DFT results

Compound & Symmetry & Functional & Resistivity times mean free path along worst axis [×10⁻¹⁶ Ω m²] \\
\hline
NbNi9Sn2 & P4/mmm & r2SCAN & 74.6 \\
WMn2Ni9 & P4/mmm & r2SCAN & 178 \\